RuIr2Co2, (0001) surface slab, about 10 Å thick (on the ordered crystal's own axes) by PBEsol+SOC -> WF 5.51 eV
Sc3Au2Cu (P4/mmm), (110) slab, 7.0 Å film by hybrid DFT (HSE06) -> WF 3.59 eV
Hf2PdSi2 (C2/m), (100) slab, 4.5 Å film by DFT (r2SCAN) -> surface formation energy 2.19 J/m2
InAlCl6, S replacing Cl (SCl) in a sheet, 1 in 24 by r²SCAN+D3(BJ)-ATM -> electron affinity (EA) 6.30 eV
Ca2RhPt3Si4 (P-4m2), neutral Si vacancy defect (VSi) (site 1 of 3), 40-atom cell by SCAN+rVV10 -> DOS within ~0.4 eV of EF 0.399 states/eV per atom
NiAgCu5 (R3m), (11-20) slab, 3.9 Å film by r²SCAN+rVV10 -> highest spin magnetic moment among all atomic sites 0.776 μ_B
InAl2P3 (R3), neutral P vacancy (site 4 of 4), 48-atom cell by DFT-LDA -> total spin magnetic moment of the cell 1 μ_B, highest spin magnetic moment among all atomic sites 0.187 μ_B
Rb2KTa3O9 (P3m1) by MACE-MPA-0 (machine-learned potential) -> modulus of rigidity (Hill average) 41.91 GPa, E_Hill 110.7 GPa, elastic stiffness c11 216.0 GPa, elastic stiffness c12 67.93 GPa, elastic stiffness c13 34.89 GPa, elastic stiffness c33 220.4 GPa